According to HSE06, CsPaS3 [R-3m] has a computed E_gap of 2.13 eV.
According to r2SCAN, Li4BeZnGe2 [R3m] has a V/N of 13.2 Å³/atom.